DFT results

| formula | functional | remark | Ir-C distance in the transition state (breaking bond) [Å] | net Bader charge on the adsorbate in the transition state [e] | zero-point correction to the forward barrier [eV] |
|---|---|---|---|---|---|
| the reaction Ir(cyclo[CCH2CH2CHCHCH2CH2CH])(EtCp)* → Ir(EtCp)* + cyclo[CCH2CH2CHCHCH2CH2CH]* on Ir(100) | rev-vdW-DF2 | the saddle has no imaginary mode on a rigid slab; the barrier may be too low, as DFT didn't follow the whole path | 3.10 | -0.46 | -0.04 |